{"formula": "ZrP2O6F2", "sg": "P-3m1, No. 164", "xc": "r²SCAN+rVV10", "formation enthalpy [eV per atom]": -2.98}
{"formula": "Sr3CoON2", "sg": "P4/mmm", "xc": "DFT-r2SCAN", "formation enthalpy [eV per atom]": -1.33}
{"formula": "KCrF3", "sg": "C2/m", "xc": "r²SCAN+U", "formation enthalpy [eV per atom]": -2.87}
{"formula": "Ga-1212 (Sr2PrCu2GaO7)", "xc": "DFT-r2SCAN", "formation enthalpy [eV per atom]": -2.31}
{"formula": "BaYFe2O5", "sg": "Pmma, No. 51", "xc": "r²SCAN+U", "formation enthalpy [eV per atom]": -2.61}
{"formula": "Ba4Bi3InO12", "sg": "Im-3m", "xc": "DFT-r2SCAN", "formation enthalpy [eV per atom]": -2.05}
{"formula": "SrAlB3O7", "sg": "Cmme", "xc": "DFT-r2SCAN", "formation enthalpy [eV per atom]": -2.96}
{"formula": "Sb8S9", "sg": "R-3m", "xc": "r²SCAN+rVV10", "formation enthalpy [eV per atom]": -0.20}
{"formula": "CoNiAs", "sg": "Amm2, No. 38", "xc": "DFT-r2SCAN", "formation enthalpy [eV per atom]": -0.10}
{"formula": "CuGaS2", "sg": "Pmn21, No. 31", "xc": "DFT-r2SCAN", "formation enthalpy [eV per atom]": -0.63}
{"formula": "AgCrOF4", "sg": "P-1", "xc": "r²SCAN+U", "formation enthalpy [eV per atom]": -1.97}
{"formula": "La3AgSiSe7", "sg": "P63, No. 173", "xc": "DFT-r2SCAN", "formation enthalpy [eV per atom]": -1.68}
{"formula": "Ag3NbSe2S2", "sg": "Cmm2, No. 35", "xc": "r²SCAN+rVV10", "formation enthalpy [eV per atom]": -0.47}
{"formula": "Na5MnO4", "sg": "Pmn21, No. 31", "xc": "r²SCAN+U", "formation enthalpy [eV per atom]": -1.65}
{"formula": "Sr(H2PO2)2", "sg": "C2/c", "xc": "r²SCAN+rVV10", "formation enthalpy [eV per atom]": -1.66}
{"formula": "FeGe", "sg": "C2/m", "xc": "DFT-r2SCAN", "formation enthalpy [eV per atom]": 0.03}
{"formula": "WOF4", "sg": "I4", "xc": "r²SCAN+rVV10", "formation enthalpy [eV per atom]": -2.81, "observed": "WOF4 (monoclinic, C2/m): formation enthalpy -1445 kJ/mol"}
{"formula": "Cs2Hg3Sn2S8", "sg": "P-1, No. 2", "xc": "r²SCAN+rVV10", "formation enthalpy [eV per atom]": -0.67}
{"formula": "AlGeO3", "sg": "P-31m", "xc": "DFT-r2SCAN", "formation enthalpy [eV per atom]": -2.46}
{"formula": "CuGaCl4", "sg": "P-42c, No. 112", "xc": "DFT-r2SCAN", "formation enthalpy [eV per atom]": -1.11}
{"formula": "La2MnN3", "sg": "Immm, No. 71", "xc": "DFT-r2SCAN", "formation enthalpy [eV per atom]": -1.28}
{"formula": "SrTiTeO6", "sg": "P312, No. 149", "xc": "DFT-r2SCAN", "formation enthalpy [eV per atom]": -2.46}
{"formula": "Li3TaO4", "sg": "P2/c, No. 13", "xc": "DFT-r2SCAN", "formation enthalpy [eV per atom]": -2.71}
{"formula": "BaCa6O(PO4)4", "sg": "R-3m, No. 166", "xc": "DFT-r2SCAN", "formation enthalpy [eV per atom]": -3.17}
{"formula": "Ga(NH3)F3", "sg": "Aem2, No. 39", "xc": "r²SCAN+rVV10", "formation enthalpy [eV per atom]": -1.75}
{"formula": "Ag3Cu2F7", "sg": "I4/mmm, No. 139", "xc": "DFT-r2SCAN", "formation enthalpy [eV per atom]": -1.46}
{"formula": "GaAlP2S8", "sg": "P222, No. 16", "xc": "r²SCAN+rVV10", "formation enthalpy [eV per atom]": -0.57}
{"formula": "Sr4Cu2O7", "sg": "P21/c, No. 14", "xc": "DFT-r2SCAN", "formation enthalpy [eV per atom]": -2.20}
{"formula": "SnO", "sg": "Pmn21, No. 31", "xc": "r²SCAN+rVV10", "formation enthalpy [eV per atom]": -1.33, "observed": "SnO (P4/nmm): formation enthalpy -285.8 kJ/mol (298 K)"}
{"formula": "cubic Ba2BiSbO6", "xc": "DFT-r2SCAN", "formation enthalpy [eV per atom]": -2.23}
{"formula": "GdAgSe2", "sg": "I41md, No. 109", "xc": "r²SCAN+rVV10", "formation enthalpy [eV per atom]": -1.37}
{"formula": "Cu2ZnGeTe3S", "sg": "Cm, No. 8", "xc": "r²SCAN+rVV10", "formation enthalpy [eV per atom]": -0.27}